Computed values

When Mo2OBr4 (C2/m) is calculated with r²SCAN+U+rVV10, the magnetic moment is 0.0 μB per atom.
We ran DFT (PBE) on CeHg2 (P6/mmm) and found that its magnetic moment is 0.5 μB per atom.
We ran r²SCAN+U on TlFeO2 (Ima2) and found that its magnetic moment is 0.0 μB per atom.
When Hg(CN)2 (I-42d) is calculated with r²SCAN+rVV10, the magnetic moment is 0.0 μB per atom.
We ran DFT (r2SCAN) on sodium hexathiohypodiphosphate (C2/m) and found that its magnetic moment is 0.0 μB per atom.
We ran r²SCAN+D4 on AlH2Cl (C2/m) and found that its magnetic moment is 0.0 μB per atom.
When Be2PH (R-3m) is calculated with DFT (r2SCAN), the magnetic moment is 0.0 μB per atom.
We ran hybrid DFT (HSE06) on CdV2O4 (I41/a) and found that its magnetic moment is 0.0 μB per atom.